{"compound": "a-Zr20.3Si13O66.7", "method": "r2SCAN+rVV10", "remark": "a learned potential made the glass; this method failed its lab check; its conductivities tend to be low", "Allen–Feldman thermal conductivity κ_AF at T = 100 K [W/(m·K)]": 0.425, "Allen–Feldman thermal conductivity κ_AF at T = 150 K [W/(m·K)]": 0.589, "Allen–Feldman thermal conductivity κ_AF at T = 200 K [W/(m·K)]": 0.705, "Allen–Feldman thermal conductivity κ_AF at T = 250 K [W/(m·K)]": 0.787, "Allen–Feldman thermal conductivity κ_AF at T = 400 K [W/(m·K)]": 0.927, "Allen–Feldman thermal conductivity κ_AF at T = 500 K [W/(m·K)]": 0.973}
{"compound": "a-AsTeSe (atomic ratio As:Te:Se = 45:29:26)", "method": "r2SCAN+rVV10", "remark": "a learned potential made the glass; this method failed its lab check; its conductivities tend to be low", "Allen–Feldman thermal conductivity κ_AF at T = 600 K [W/(m·K)]": 0.135}